r2SCAN predicts that Zr_Ge in alpha-germanium (at the experimental lattice parameters, charge state 0) (remark: such values missed their lab check; one k-point can split like atoms by about 0.3 eV) has a Ge 2p core-electron binding energy shift ΔCEBE referenced to defect-free bulk (initial-state model, mean of 3 atoms at a distance of 2.6 Å from the defect centre) of -0.61 eV, an initial-state chemical shift of the germanium 2p binding energy for one atom 2.9 Å from the centre of the defect, referenced to the perfect lattice of -0.12 eV, a Ge 2p core-electron binding energy shift ΔCEBE referenced to defect-free bulk (initial-state model, mean of 3 atoms at a distance of 3.2 Å from the defect centre) of 0.13 eV, a Ge 2p core-electron binding energy shift ΔCEBE referenced to defect-free bulk (initial-state model, mean of 3 atoms at a distance of 3.8 Å from the defect centre) of 0.12 eV and a Ge 2p core-electron binding energy shift ΔCEBE referenced to defect-free bulk (initial-state model, mean of 5 atoms at a distance of 4.3 Å from the defect centre) of -0.05 eV.
r2SCAN gives interstitial C in zinc-blende SiGe (F-43m) (an ordered alloy, charge 0) (remark: such values missed their lab check; one k-point can split like atoms by about 0.3 eV) an initial-state chemical shift of the germanium 2p binding energy for one atom 1.9 Å from the centre of the defect, referenced to the perfect lattice of 0.30 eV, a Ge 2p core-electron binding energy shift ΔCEBE referenced to defect-free bulk (initial-state model, mean of 4 atoms at a distance of 3.3 Å from the defect centre) of -0.25 eV, a Ge 2p core-electron binding energy shift ΔCEBE referenced to defect-free bulk (initial-state model, mean of 2 atoms at a distance of 3.8 Å from the defect centre) of 0.23 eV, an initial-state chemical shift of the germanium 2p binding energy for one atom 4.0 Å from the centre of the defect, referenced to the perfect lattice of 0.12 eV and an initial-state chemical shift of the germanium 2p binding energy for one atom 4.1 Å from the centre of the defect, referenced to the perfect lattice of 0.13 eV.